DFT results

a-In-Zn-O (In:Zn = 1:2) containing an Cl_i defect, at a site where it rests at charge -1 as a chloride ion, with Cl bonded to Zn at 2.47 Å, Zn at 2.50 Å, Zn at 2.61 Å, In at 2.65 Å, Fermi level at the conduction band minimum, against ½Cl2 by hybrid DFT (HSE06) (remark: a learned potential made the glass; not checked against measurements; one site in one model) -> formation energy (charge -1) -1.01 eV
hydroxylated α-quartz SiO2(0001) with 9.7 geminal silanols per nm², after adsorption of 2.8 HCl per nm², reaction HCl(g) → HCl(surface, split or whole), 1.44 nm² surface cell by (RPA+rSE)@PBEsol//r2SCAN+rVV10 (remark: not checked against measurements) -> mean reaction energy (from zero up to this coverage) -0.21 eV
a-Si3N4 with an areal density of 4.3 per nm² for NH2 and 4.3 per nm² for NH, reaction N-H* + HfCl4 → N-HfCl3* + HCl at a full inhibitor layer of hexafluoroacetylacetone (enol) (bound by Hhfac + NH2* → C5HO2F6* + NH3; 1.7 per nm²), 1.16 nm² supercell by HSE06-D3(BJ)//r2SCAN+rVV10 (remark: not checked against measurements; its edge-sharing tetrahedra may be unusually reactive; one patch of a glass that a learned potential made; the slab has a lower form) -> transition-state energy (relative to the separated reactants) 0.93 eV, activation barrier (from the adsorbed state) 1.76 eV, shift of the transition-state energy by the inhibitor (inhibited less uninhibited surface, each at its best site) 2.42 eV, reaction energy (from the separated reactants to the adsorbed products) 0.61 eV, reaction energy (from the separated reactants to the separated products) 0.16 eV
diamond-cubic Ge (space group Fd-3m), N on Ge's site next to S on Ge's site, at the measured lattice, charge +1, C3v symmetry, local vibrational mode: the only one, 2-fold degenerate by DFT (r2SCAN) -> isotope shift of the harmonic wavenumber (¹⁵N in place of ¹⁴N at the defect's N) -17.9 cm-1
gas-phase dissociation Mo(NtBu)F2⁻ → MoF2 + NtBu⁻ by ωB97M-V//ωB97X-D3(BJ) (remark: not checked against measurements) -> dissociation energy at 0 K 5.79 eV
4-layer-thick MoSe2 sheet with an AbA-BcB-CaC-AbA stacking arrangement, bottom-up stacking notation, uppercase anions, clamped-ion calculation with symmetric dual-gate doping and 300 K carriers by rev-vdW-DF2 with spin-orbit coupling (remark: not checked against measurements) -> share of the carriers on layer 3 from the bottom with 1×10¹³ electrons per cm² 0.24, share of the carriers on layer 4 from the bottom with 1×10¹³ electrons per cm² 0.08, share of the carriers on layer 1 from the bottom with 3×10¹³ electrons per cm² 0.30, share of the carriers on layer 2 from the bottom with 3×10¹³ electrons per cm² 0.32, share of the carriers on layer 3 from the bottom with 3×10¹³ electrons per cm² 0.25, share of the carriers on layer 4 from the bottom with 3×10¹³ electrons per cm² 0.14
reaction Ir(EtCp)(chd)* → Ir(cyclo[C(CHCH3)CHCHCHCH])(chd)* + H* on Ir(111) precovered with 7.4 O per nm², 1.61 nm² cell, chd: 1,3-cyclohexadiene by harmonic transition-state theory on rev-vdW-DF2 (remark: this method missed its lab check on clean surfaces' barriers; the barrier may be too high, as the path starts above the reactants' lowest state; any barrier to entering the layer is left out; may be too fast, as any rise to the separated fragments isn't counted) -> log10 of the reaction probability per collision from the gas (300 °C, if the layer doesn't block it) -3.1
glassy InGaZnO4, O atom (bonded to 2 In, 1 Ga and 1 Zn; 2.81 Å from the defect) at an O vacancy holding two H (charge +2; as one H on metal and a hydroxyl; the missing O was bonded to 2 In and 1 Zn; nearest metals In at 2.0 Å, In at 2.3 Å, Zn at 2.7 Å, Ga at 3.4 Å and Ga at 3.6 Å) by DFT (r2SCAN) (remark: not checked against measurements; a learned potential made the glass; the structure isn't a minimum in HSE06; without the cell's charged background, about 0.2 eV higher per unit of positive charge; with the core hole its sign may differ) -> initial-state O 1s binding-energy shift (relative to its element's mean in the defect-free film) 0.09 eV, initial-state O 1s binding-energy shift (relative to the same atom without the defect) 0.12 eV
HfH2 + F⁺ dissociation channel of isolated HfH2F⁺ by ωB97M-V//ωB97X-D3(BJ) (remark: not checked against measurements; spin-contaminated) -> dissociation energy at 0 K 17.03 eV
zincite (ZnO), complex formed by zinc-site copper and a zinc vacancy, charge -2, spin 1/2, about Cs symmetry, nucleus: O with 1 Cu at 1.92 Å and 3 Zn at 1.94 to 1.98 Å, 1.92 Å from the atom with the most spin by hybrid DFT (HSE06) -> isotropic ¹⁷O hyperfine coupling a -12.1 MHz, axial ¹⁷O hyperfine coupling b (A∥ = a + 2b) -7.25 MHz, quadrupole coupling eQVzz/h of ¹⁷O -0.37 MHz, field-gradient asymmetry η 0.52, net spin on the atom (in its Voronoi cell) 0.037 electrons, net s spin on the atom (in its PAW sphere) 0.002 electrons
SiBr2Cl2 adsorbed on the Si-terminated TiSi(210) surface (b < c < a) by rev-vdW-DF2 (remark: this method missed its lab check) -> adsorption energy (negative if bound) -0.72 eV, formation energy (against HCl(g), SiH4(g), HBr(g) and H2(g)) -3.79 eV
a free-standing (001) film of 6 cation layers cut from polar orthorhombic (Pca21) HfO2, polar axis c, with 2 NH3 taken up on each face per 26 Å² cell, faces named by its polarization as cut by HSE06 on r2SCAN+rVV10 geometries (remark: not checked against measurements; the film left that phase as it relaxed, and what it became depends on the search; sensitive to the arrangement of H; the k-mesh can miss a band edge) -> ionisation energy (polarization's positive face) 5.00 eV, ionisation energy (polarization's negative face) 4.98 eV
the reaction Rh(CH3)(CO)2* + H* → Rh(CO)2* + CH4* on Rh(111) by rev-vdW-DF2 -> Rh-C distance in the transition state (breaking bond) 2.23 Å, C-H distance in the transition state (forming bond) 1.52 Å, magnitude of the transition state's imaginary frequency (rigid slab) 939 cm-1, net Bader charge on the adsorbate in the transition state -0.06 e, zero-point correction to the forward barrier -0.02 eV
gas-phase reaction [La(SH)3]2 → 2 La(SH)3 by a collision-limit estimate on ωB97M-V//PBE0-D3(BJ) (remark: not checked against measurements) -> log10 of an upper bound on the high-pressure rate constant in s⁻¹ (200 °C) -10.3, log10 of an upper bound on the high-pressure rate constant in s⁻¹ (300 °C) -5.1, log10 of an upper bound on the high-pressure rate constant in s⁻¹ (400 °C) -1.4
bare, unpassivated (110) NiAl, surface Ni atom (bonded to 6 Al and 4 Ni, and to C of the adsorbate; level with the adsorbate-free surface's top heavy atom; one of 2 alike) beside intact adsorbed Mo(CO)6, surface coverage 1.08 nm⁻² by PBEsol ΔSCF on r2SCAN+rVV10 geometries (remark: its lab check passed, but had no case like this; at best metastable, as a reacted form is lower) -> core-level Ni 2p3/2 binding energy (from the Fermi level, calibrated to one measured line) 853.53 eV, core-level Ni 2p3/2 binding-energy shift (relative to the substrate's own line) 0.66 eV
bare W(110) surface, reaction [C4H11O3P]* + Ru(tmm)(CO)3 → [C4H11O3P]Ru(tmm)(CO)2* + CO (Ru(tmm)(CO)3 = tricarbonyl(trimethylenemethane)ruthenium) at a full inhibitor layer of butylphosphonic acid (bound by BuPO3H2 → PC4H10O3* + ½ H2; 5.4 per nm²), less one molecule per cell,, 1.48 nm² surface unit cell, gas-phase pressure of 10 Pa by transition-state theory on optB88-vdW//r2SCAN+rVV10 (remark: not checked against measurements; a structure isn't fully relaxed; from a constrained structure, not a true saddle; the reference layer relaxed to a lower form; with estimated vibrations) -> log10 of the rate constant of the reaction from the adsorbed state in s⁻¹ (250 °C) -25.7
surface-fluorinated bixbyite In2O3(111) (F coverage: 3.4 atoms/nm²), reaction InBr3* → In vacancy + InBr3(g) at a top In atom (originally bonded to 3 O and 3 F), 1.78 nm² surface cell by rev-vdW-DF2//r2SCAN+rVV10 (remark: not checked against measurements; a state may be metastable) -> desorption energy of the etch product 4.48 eV
dissociation of adsorbed N2H4 into adsorbed NH2NH and H on F-precovered Mo(110) (10.7 F atoms per nm²), surface cell area 1.12 nm² by r2SCAN+rVV10//rev-vdW-DF2 (remark: the same calculation in rev-vdW-DF2 missed its lab check on clean surfaces' barriers; the layer has a lower arrangement that the search missed; the layer rearranges into a higher form than its reference, and a lower one may exist) -> activation barrier from the adsorbed reactant 0.90 eV, reverse activation barrier from the separately adsorbed products 1.72 eV, energy of the transition state less that on the clean surface, both relative to the gas 0.02 eV
the 180° domain wall on (10-10) in wurtzite Al0.833Mg0.083Hf0.083N, the zigzag inversion boundary IDB*, one random arrangement of 216 sites by LDA on r2SCAN+rVV10 geometries (remark: not checked against measurements; the path didn't fully converge) -> mean barrier for the wall to move one step, held flat 344 mJ/m²
SiH3(NMe2) adsorbed on amorphous Si2N2O with 1.7 NH2, 3.4 OH and 3.4 NH per nm², coverage 0.85 × 10¹⁴ cm⁻², molecular state by r2SCAN+rVV10 (remark: one small patch, and a learned potential made the glass; the surface is metastable, as it has a lower form) -> net Bader charge on the adsorbate 0.03 e, vacuum level shift on adsorption -0.19 eV
polar orthorhombic (Pca2_1) ZrO2, Gd on 6.25% of cation sites, Sc on 6.25% of cation sites, compensating O vacancies on 3.12% of O sites, σ = 0, Zr28Gd2Sc2O62 SQS (one configuration), monodomain, direction 1 = longest axis, direction 3 = +P defined from the fluorite structure by DFT (LDA) (remark: not checked against measurements; a more distorted form of the stress-free polar phase is lower) -> piezoelectric constant d33 -3.5 pm/V, piezoelectric constant d31 6.3 pm/V, piezoelectric constant d32 -5.5 pm/V, piezoelectric constant d15 2.1 pm/V, piezoelectric constant d24 14.0 pm/V, piezoelectric constant d33,f of a clamped film (along c) -3.25 pm/V
bare Ru(0001) surface, tetrakis(dimethylamido)titanium adsorbed on a full inhibitor layer of acetic acid (bound by AcOH → C2H3O2* + ½ H2; 7.6 per nm²), 1.57 nm² supercell by optB88-vdW//r2SCAN+rVV10 (remark: not checked against measurements) -> molecular adsorption energy (negative if bound) -0.75 eV
amorphous phase of In-Ga-Zn-O with 1:1:2 cation stoichiometry, In atom (bonded to 4 O; to 5 O without the defect; 2.82 Å from the defect) at an O vacancy (charge +2; the missing O was bonded to 3 In and 1 Zn; nearest metals In at 2.1 Å, In at 2.2 Å, Zn at 2.4 Å, In at 2.8 Å and Zn at 3.5 Å) by LAK on r2SCAN geometries (remark: such values missed their lab check, which had only other elements; a learned potential made the glass; includes a lasting rearrangement of the glass) -> quadrupole coupling C_Q of ¹¹⁵In -383 MHz
hydroxylated (-111) face of monoclinic-phase ZrO2 bearing 4.5 bridging OH groups per square nanometer, C atom (bonded to 3 H and C; one of 2 alike) of intact adsorbed acetylacetone (enol), surface coverage 0.75 nm⁻² by PBEsol ΔSCF on r2SCAN+rVV10 geometries (remark: not checked against measurements; at best metastable, as a reacted form is lower; a bond of the surface opens) -> core-level C 1s binding-energy shift (relative to C bonded to 3 H and C in gaseous Hacac, 1.50 Å from its heavy neighbour) -1.14 eV
gas-phase DEA reaction SbOCl3 + e⁻ → SbCl3 + O⁻ by PBE0-D3(BJ)//ωB97X-D3(BJ) (remark: not checked against measurements) -> thermochemical threshold energy at 0 K 0.80 eV
amorphous In-Ga-Zn oxide (In:Ga:Zn = 5:1:6), O atom (neighbours In at 2.14 Å (which has 6 O), In at 2.20 Å (5 O), In at 2.21 Å (6 O)), defect-free, quenched sample 2, 1 eV broadening, energy scale calibrated to ZnO's measured peak by r2SCAN with a full core hole (remark: not checked against measurements; a learned potential made the glass) -> peak cross-section of the O K-edge absorption (1st of 2 peaks) 1.03 Mb, peak cross-section of the O K-edge absorption (2nd of 2 peaks) 1.01 Mb
zincblende GaP (space group F-43m), magnesium in an interstitial position by r2SCAN with HSE06 band edges (remark: a lower state may be missing) -> transition level above valence band (+2/0) 1.74 eV, transition level below conduction band (+2/0) 0.52 eV
gas-phase dissociative ionization e⁻ + Si(CH2SiMe3)(OMe)3 → Si(CH2SiMe3)(OMe)2 + OCH3⁺ (rearranged) + 2 e⁻ by ωB97M-V//ωB97X-D3(BJ) (remark: not checked against measurements) -> thermochemical threshold energy at 0 K 12.44 eV
single gas-phase pair of neutral V and Ga atoms, lowest-lying state found, measured from the free-atom dissociation limit by scalar-relativistic ωB97M-V (remark: not checked against measurements) -> interaction energy (0.25 Å apart) 7732.3 eV, interaction energy (0.3 Å apart) 5008.2 eV, interaction energy (0.35 Å apart) 3430.9 eV, interaction energy (0.4 Å apart) 2445.0 eV, interaction energy (0.45 Å apart) 1701.2 eV, interaction energy (0.5 Å apart) 1200.7 eV
initially bare GaN(10-10), after adsorbing 2.0 HCl per nm², 0.99 nm² cell by HSE06//r2SCAN+rVV10 -> highest occupied level of the slab's upper half (relative to vacuum) -7.22 eV, lowest unoccupied level of the slab's upper half (relative to vacuum) -4.23 eV
the gas-phase ion-pair formation e⁻ + Te(CF3)2 → Te(CF3)⁻ + CF3⁺ + e⁻ by B2GP-PLYP-D3(BJ)//ωB97X-D3(BJ) (remark: not checked against measurements) -> thermochemical threshold energy at 0 K 8.57 eV
SiGe (F-43m) with B on 6.25% of the Ge sites (1.5×10²¹ cm⁻³), ordered alloy, periodic array of neutral dopants, at the undoped r2SCAN lattice, no spin-orbit coupling by TASK on r2SCAN geometries (remark: the same calculation in HSE06 missed its lab check) -> optical effective mass of the holes 0.326 m_e, unscreened plasma energy 2.49 eV